Computed values

Pt2PdIn4 (R-3m), (10-11) surface, 10.8 Å film
functional: r²SCAN+rVV10
remark: doubtful: the k-mesh, or the interpolation on it, may be too coarse
electronic density of states near the Fermi level (within about 0.2 eV): 0.404 states/eV per atom

CaLa₂P, (112̄0)-oriented slab, ca. 8 Å thick, in the ordered crystal's own setting, outermost Ca sites occupied by Mg
functional: DFT-r2SCAN
vacuum work function: 2.8 eV

Sc₂VPt₉ (P4/mmm), neutral platinum-site vacancy (v_Pt) (site 2 of 4), supercell of 24 atoms
functional: DFT-PBEsol
electronic density of states near the Fermi level (within about 0.4 eV): 0.604 states/eV per atom
electron spin polarization in an energy window around EF: 21.47 %

HfNi3Zn2 (P-3m1), (10-10) surface, 3.6 Å film
functional: DFT-HSE06
electronic density of states near the Fermi level (within about 0.2 eV): 0.301 states/eV per atom

Rh2Co4Pt (R3m), (11-20) surface, 5.2 Å film
functional: DFT-r2SCAN
magnetic moment per atom: 1.5 Bohr magnetons per atom

Cs₂GeF₂Cl₄ (I4/mmm), (100)-oriented surface, 7.0 Å thick film
functional: DFT (LDA)
VBM depth below vacuum: 6.8 eV

MgIn₂SeSTe₂ (P1)
functional: DFT-HSE06
Debye temperature (elastic): 185.4 K

Nb₂O₂F₃ (C2/c), (001)-oriented surface, 10.7 Å thick film
functional: DFT-HSE06
E_vac − E_CBM: 3.4 eV

La2Sc4Ge3O2 (I4/mmm), C substituting for O, 1 in 6
functional: DFT-PBEsol
remark: doubtful: it relaxed to a cell whose proportions differ from the given one's by over 8%
electronic density of states near the Fermi level (within about 0.4 eV): 0.538 states/eV per atom

CoPt3, (111) film, about 11 Å thick
functional: DFT-PBEsol
magnetic moment per atom: 0.7 Bohr magnetons per atom

MgTi₄N₅ (Immm), (001)-oriented surface, 14.9 Å thick film
functional: DFT-r2SCAN
average nearest-neighbour interatomic distance: 2.062 Å
z_max − z_min of the slab's atomic positions: 13.43 Å
minimum atomic pair distance r_min: 1.955 Å

Sc₄SnC₂Se (P6̄m2), neutral selenium on the tin site (Se_Sn), 32-atom supercell, referenced to the pure elements
functional: DFT-HSE06
remark: doubtful: it includes the strain energy of another functional's geometry
E_f: -0.7 eV